Simulation summary

When orthorhombic Br4CaSr (Cmmm) is calculated with GGA-PBEsol, the formation energy per atom is -2.2 eV atom⁻¹. When rhombohedral Ba4BrIN2 (R-3m) is calculated with r²SCAN, the formation energy per atom is -1.4 eV atom⁻¹. We ran GGA-PBEsol on Mn5Ge (P-3m1) and found that its formation energy per atom is 0.0 eV atom⁻¹. We ran N12 on orthorhombic Al3TaTi2 (Cmmm) and found that its formation energy per atom is -0.4 eV atom⁻¹. When orthorhombic tin dioxide (SnO2) (Pnma) is calculated with SCAN+rVV10, the formation energy per atom is -1.8 eV atom⁻¹. Experimentally, SnO2 (rutile, P42/mnm) has a formation enthalpy of -138.8 kcal/mol, or -2.006 eV/atom. We ran HSE on Ti2P2TeSe (Imm2) and found that its formation energy per atom is -0.9 eV atom⁻¹. When trigonal Mn2NiPt9 (P-3m1) is calculated with optB88-vdW (remark: doubtful: it includes the strain energy of another functional's geometry), the formation energy per atom is -0.2 eV atom⁻¹. When tetragonal N4Ti4Zr (I4/m) is calculated with HSE, the formation energy per atom is -1.7 eV atom⁻¹. When trigonal Cl6KMnSc (P312) is calculated with GGA-PBEsol, the formation energy per atom is -1.8 eV atom⁻¹. We ran HSE on monoclinic CuGaO8W2 (C2/c) and found that its formation energy per atom is -1.8 eV atom⁻¹. We ran DFT-LDA on TaNb2MoP4 (P3m1) and found that its formation energy per atom is -1.0 eV atom⁻¹. When rhombohedral CSn3 (R-3m) is calculated with PET-OMat-S (machine-learned potential), the formation energy per atom is 0.7 eV atom⁻¹. We ran HSE on Ag4Al (I4/m) and found that its formation energy per atom is 0.0 eV atom⁻¹. When trigonal KS2Sb (P-3m1) is calculated with BEEF-vdW, the formation energy per atom is -0.7 eV atom⁻¹. We ran r2SCAN+SOC on hexagonal AgGaTi6 (P-6m2) and found that its formation energy per atom is -0.1 eV atom⁻¹. We ran SevenNet-0 (machine-learned potential) on Ca2AgCd (Fm-3m) and found that its formation energy per atom is -0.3 eV atom⁻¹. We ran r2SCAN-L on tetragonal Cd3Ru2Ti6Zn (I4mm) (remark: doubtful: it includes the strain energy of another functional's geometry) and found that its formation energy per atom is -0.2 eV atom⁻¹. When cubic SrYZn2 (Fm-3m) is calculated with PET-OMat-S (machine-learned potential), the formation energy per atom is -0.2 eV atom⁻¹. We ran MS-B86bl on orthorhombic Ir3O8W (Immm) (remark: doubtful: it includes the strain energy of another functional's geometry) and found that its formation energy per atom is -0.8 eV atom⁻¹. When monoclinic AuBr2I2Tl (C2/c) is calculated with r2SCAN+rVV10, the formation energy per atom is -0.6 eV atom⁻¹. We ran rMS-RPBEl on monoclinic Al3InN3P (Pm) and found that its formation energy per atom is -0.6 eV atom⁻¹. When rhombohedral AgAlMo3Ti3 (R3) is calculated with r²SCAN, the formation energy per atom is -0.1 eV atom⁻¹. We ran HSE on tetragonal AgCuHgSnTe4 (I-4) and found that its formation energy per atom is -0.3 eV atom⁻¹. When K2CuIrH6 (P-3m1) is calculated with GGA-PBEsol, the formation energy per atom is -0.3 eV atom⁻¹. We ran rVV10 on tetragonal Bi3Br4LuO4 (I4mm) and found that its formation energy per atom is -1.8 eV atom⁻¹. We ran r2SCAN+D3(BJ) on orthorhombic HgLuOS (Cmme) and found that its formation energy per atom is -1.9 eV atom⁻¹. We ran HSE on Ca4SeTe3 (Cmmm) and found that its formation energy per atom is -1.9 eV atom⁻¹. We ran r2SCAN+SOC on In2BNAs2 (Cm) and found that its formation energy per atom is -0.1 eV atom⁻¹. We ran GGA-PBEsol on K2YBiSe2S2 (P2/m) and found that its formation energy per atom is -1.3 eV atom⁻¹. When cubic CF3Hf4 (Pm-3m) is calculated with HSE, the formation energy per atom is -0.9 eV atom⁻¹. When In5As3S2O (Pmm2) is calculated with r2SCAN+D4, the formation energy per atom is -0.6 eV atom⁻¹. When cubic La4O (Pm-3m) is calculated with HSE (remark: doubtful: it includes the strain energy of another functional's geometry), the formation energy per atom is -1.1 eV atom⁻¹.